DFT results

Q: What does r2SCAN+rVV10 give for an unsupported (-111) nanosheet comprising 6 cationic layers of m-Hf0.5Zr0.5O2 (P21/c) (Hf and Zr in alternate planes, with 2 H2O taken up on each face, doped with 1 Sr for Hf and 1 O vacancy per 44 Å² cell, dopants in the second cation layer at the face with the higher vacuum level before doping) (remark: not checked against measurements)?
A: The mean effective coordination number of Sr is 7.5, the mean bond length of Sr is 2.469 Å, the mean Bader charge of Sr is 1.60 e, the shortest distance from Sr to O vacancy is 3.63 Å and the mean change in the bond vectors far from the dopants is 0.02 Å.